First-principles data

compound; space group; system; theory; remark; result; observed
V₂Ga₂O₇; C2/m, #12; (110) slab, slab thickness = 4.9 Å; HISS; -; maximum spin magnetic moment on a single atom 0.798 μ_B; -
Ag₅AuTe₈; I4̄, #82; neutral silver interstitial, 28-atom cell, μi = μi(pure element); TM; doubtful: it includes the strain energy of another functional's geometry; formation enthalpy 0.12 eV; -
CoNiCu4; Cm; (010) surface, 7.4 Å film; EAM (force field); -; γ_surf 1.83 J/m2; -
Ni₃SrSi₂; P6₃/mmc, #194; neutral vacant nickel site (7-fold site), cell size N_atoms = 36; PBEsol; -; electronic density of states near the Fermi level (within about 0.4 eV) 0.508 states/eV per atom; -
InAgMg₃; Pm3̄m, #221; neutral vacant silver site, cell size N_atoms = 30; r2SCAN; -; "mean outward relaxation of the nearest neighbours around the defect -0.015 Å; max. displacement of host atoms 0.029 Å"; -
Co₃Zr₂Si₄; Cmce, #64; -; PBEsol; -; formation energy -0.90 eV per atom; -
rutile SnO₂; P4₂/mnm, #136; -; DD-r2SCANH; -; "theoretical widest band gap in the vicinity of the Fermi level 3.982 eV; theoretical energy separation between the highest filled and lowest empty states 3.982 eV"; band gap = 3.5 eV (approximate)
SnSi₂N₄; Cc, #9; oxygen substitutional on nitrogen (site 2 of 4), 1 of 16 replaced; vdW-DF-cx; -; "net μ_spin per cell 0.944 μ_B; maximum spin magnetic moment on a single atom 0.316 μ_B"; -
ordered Mg₀.₃₇₅Cd₀.₆₂₅S₀.₇₅Se₀.₂₅; Cm, #8; neutral magnesium interstitial, 32-atom cell, μi = μi(pure element); PBEsol; -; formation enthalpy 1.50 eV; -
MgPt2Pd8; P-1; neutral Pt vacancy, 33-atom cell, from the pure elements; PBEsol; -; formation enthalpy 1.59 eV; -
AuPdSrSi₂; I4̄m2, #119; (100) slab, slab thickness = 6.5 Å; PBEsol; -; γ_surf 1.10 J/m2; -
NaLiZnO2; C2/m; (100) surface, 5.3 Å film; HSE06; -; γ_surf 0.47 J/m2; -
ordered CaMg₀.₅Zn₁.₅; P6₃/mmc, #194; neutral vacant calcium site, 36-atom cell, μi = μi(pure element); r2SCAN+D3(BJ)-ATM; -; formation enthalpy 1.55 eV; -
Nb₂Sr₂O₇; C2/m, #12; neutral vacant strontium site, cell size N_atoms = 33; PBEsol; -; "net μ_spin per cell 2 μ_B; maximum spin magnetic moment on a single atom 0.333 μ_B"; -
BeMgSe₂; P3m1, #156; (112̄0) slab, slab thickness = 11.6 Å; LDA; -; electron affinity 3.17 eV; -
CrGe₂F₆; P1̄, #2; 2D sheet, N = 2 layers; HSE06; -; maximum spin magnetic moment on a single atom 3.754 μ_B; -
PtBa; P6₃/mmc, #194; -; SCAN; -; formation energy -0.92 eV per atom; -
TbPo; Fm3̄m, #225; -; HISS; -; theoretical bandgap energy 0.00 eV; -
BaPdInGa; R3m; -; HSE06; doubtful: it includes the strain energy of another functional's geometry; formation energy -0.64 eV per atom; -
IrRuMgGe; F4̄3m, #216; (110) slab, slab thickness = 4.3 Å; MS1; -; WF 4.25 eV; -
InHfSc₂; P4/mmm, #123; (110) slab, slab thickness = 6.9 Å; r2SCAN; -; WF 3.77 eV; -
Cs₂TeI₄; I4/mmm, #139; bismuth substitutional on tellurium, 1 of 4 replaced; r2SCAN; -; "cell parameter a 8.685 Å; lattice parameter c 10.09 Å; mean dopant-site bond length (CN = 4) 3.089 Å; ΔV_atom/V_atom 0.626 %"; -
Al₄Fe₅W; P4/mmm, #123; (110) slab, slab thickness = 8.1 Å; HSE12s; doubtful: it includes the strain energy of another functional's geometry; γ_surf 1.61 J/m2; -
Zn₂Ag₆Au; -; film, in (110) orientation,, with a thickness of about 11 Å, orientation given in the ordered crystal's own axes; LDA; -; theoretical bandgap energy 0.00 eV; -